First-principles data

Task: estimate the r²SCAN result for orthorhombic RhGa3 in Cmcm.
Answer: rigidity modulus 42 GPa and modulus of elasticity in tension 112 GPa

Task: estimate the rev-vdW-DF2 result for rhombohedral Ge2SeS in R3m.
Answer: V/N 22 Å³/atom